Task: estimate the DFT (PBE) result for the PdCo2(11-20) surface [P-3m1, No. 164] (6.6 Å thick).
Answer: E_surf 1.82 J/m2

Task: estimate the DFT (PBEsol) result for the (11-20) surface of Al2CTe [R3m] (11.0 Å film) (remark: doubtful: it includes the strain energy of another functional's geometry).
Answer: E_surf 0.47 J/m2

Task: estimate the DFT (PBEsol) result for the CuH(10-10) surface [P6_3mc, No. 186] (4.9 Å thick).
Answer: E_surf 0.58 J/m2

Q: What does PET-MAD-S 1.6 (machine-learned potential) give for the VWN2(10-10) surface [P-3m1, No. 164] (4.9 Å thick)?
A: The E_surf is 2.19 J/m2.

Task: estimate the r2SCAN meta-GGA result for the orthorhombic NaBF4(001) surface (6.9 Å thick).
Answer: E_surf 0.19 J/m2

Task: estimate the PET-MAD-S 1.6 (machine-learned potential) result for the PdTiSi2(100) surface [Pmn2_1, No. 31] (5.9 Å thick).
Answer: E_surf 1.40 J/m2

Task: estimate the DFT (PBE) result for the NiPdGe(001) surface [P4/nmm, No. 129] (18.6 Å thick) (remark: doubtful: it includes the strain energy of another functional's geometry).
Answer: E_surf 0.99 J/m2

Q: What does revPBE+D3(BJ) give for the chalcopyrite MgSiAs2(110) surface (8.4 Å thick) (remark: doubtful: it includes the strain energy of another functional's geometry)?
A: The E_surf is 0.98 J/m2.

Task: estimate the PET-OMat-S (machine-learned potential) result for the ordered CdS0.5Se0.5(11-20) surface [P3m1, No. 156] (4.3 Å thick).
Answer: E_surf 0.22 J/m2

Task: estimate the r2SCAN meta-GGA result for the NiPtSi2(010) surface [Pmn2_1, No. 31] (16.2 Å thick).
Answer: E_surf 1.93 J/m2

Q: What does DFT-LDA give for the (010) surface of Ga2AsP [Cm] (11.7 Å film) (remark: doubtful: it includes the strain energy of another functional's geometry)?
A: The E_surf is 0.79 J/m2.

Q: What does PET-MAD-S 1.6 (machine-learned potential) give for the FeB-type TiSi(100) surface [Pnma, No. 62] (12.9 Å thick)?
A: The E_surf is 2.66 J/m2.